Calculated properties

| Crystal | Case | Functional | Largest ∠Cl–Ge–N [deg] |
|---|---|---|---|
| gaseous GeCl3(NEt2)⁻ | doublet, anion of: trichloro(diethylamino)germane | ωB97X-D3(BJ) | 103 |
| gaseous GeCl4(NMe3) | name: tetrachloro(trimethylamine)germanium | ωB97X-D3(BJ) | 180 |
| gaseous GeCl3(NiPr2) | name: trichloro(diisopropylamino)germane | ωB97X-D3(BJ) | 114 |